crystal	space group	case	functional	remark	result
TiV4Mo3	P4/mmm	neutral Ti-on-V antisite, 32-atom cell	PBEsol	-	DOS near E_F (about ±0.4 eV) 1.250 states/eV per atom
CNNb2Ta2	P3m1	(11-20) surface plane, 4.7 Å thick	HSE06	doubtful: it includes the strain energy of another functional's geometry	surface energy 3.20 J m-2
Ru4AuAl5	P4/mmm	-	LDA	-	DOS near E_F (about ±0.2 eV) 0.532 states/eV per atom
GaNi8Pt2	C2/m	-	r²SCAN	-	volume per atom 11.7 A^3/atom
ZrCl2I2	P2/c	Se substituting for Cl, 1 in 12	r2SCAN+D3(BJ)	-	lattice parameter along the a axis 6.474 Å; lattice parameter b 8.805 Å; cell length c 6.277 Å; average distance from the impurity site to the 2 nearest atoms 2.673 Å; change in cell volume per atom 0.237 %
Ir2Ga	P2/m	neutral Ir vacancy (next to 2 Ga and 10 Ir), 24-atom cell	r²SCAN	-	DOS near E_F (about ±0.4 eV) 0.576 states/eV per atom
β-HfMo2O8	-	-	HSE06	-	average distance from Hf to its 8 nearest neighbors 2.182 Å
Cs6K4CuAgSb4	P2/m	-	SevenNet-0 (machine-learned potential)	-	bulk modulus 14 GPa
CoTi2	Fd-3m	substitutional Zr on the Ti site (6-fold site), 1 of 16 replaced	SevenNet-0 (machine-learned potential)	-	substitution energy E_sub 0.50 eV
Ga2Se3	I41md	Bi substituting for Se (3-fold site), 1 in 24	MACE-MPA-0+D3(BJ) (machine-learned potential)	-	substitution energy E_sub 1.67 eV
In3Se2	Fdd2	(100) surface plane, 12.1 Å thick	PBEsol	doubtful	work function 4.61 eV
Al4IrPt3Sr2	P-4m2	neutral Ir interstitial, 30-atom supercell, referenced to the pure elements	PET-OMAD-S (machine-learned potential)	doubtful: a label or description may not fit the structure that was computed	defect formation energy 1.97 eV
Ba2BiLi2Sb	P-6m2	substitutional Ni on the Li site (next to 3 Bi), 1 of 8 replaced	BEEF-vdW	doubtful: the moment doesn't fit the electron count, so bands are partly filled on this k-mesh	total spin magnetic moment of the cell 0.778 Bohr magnetons; maximum local spin moment 0.474 Bohr magnetons
AgPdSr2	Fm-3m	(110) surface plane, 13.2 Å thick	mTASK	-	work function 1.43 eV
Ge6Mn6Y	P6/mmm	-	SevenNet-l3i5 (machine-learned potential)	-	volume per atom 14.6 A^3/atom
Al4Ga2LaPd	P4/mmm	-	HSE06	-	volume per atom 18.9 A^3/atom
Cl6MgRbRh	P312	(11-20) surface plane, 9.4 Å thick	HSE06	-	ionization potential (IP) 7.77 eV
HfTiSe3Te	P3m1	Bi substituting for Te, 1 in 4	r2SCAN+D3(BJ)	-	DOS near E_F (about ±0.4 eV) 0.386 states/eV per atom
BaBi4S12Sr	C2/m	-	r²SCAN	-	ΔE_f -0.42 eV/atom
Ru2Ni	Cmcm	(001) surface, 8.4 Å film	PET-OMat-S (machine-learned potential)	-	surface energy 2.35 J m-2
As2Ga5Sb3	Cm	-	BEEF-vdW	doubtful: it includes the strain energy of another functional's geometry	ΔE_f -0.21 eV/atom
BiHgPSr2	P-1	substitutional As on the Bi site, 1 of 6 replaced	r²SCAN	-	lattice parameter along the a axis 4.550 Å; lattice parameter b 7.941 Å; cell length c 9.384 Å; average distance from the impurity site to the 2 nearest atoms 2.654 Å; change in cell volume per atom -1.655 %
Cd2S2Se3Zn3	Imm2	substitutional Ga on the Zn site (next to 2 S and 2 Se), 1 of 9 replaced	HSE06	doubtful: it includes the strain energy of another functional's geometry	substitution energy E_sub 1.72 eV
Al3As3InP	P3m1	(11-20) surface plane, 10.1 Å thick	HSE06	-	electron affinity (EA) 3.68 eV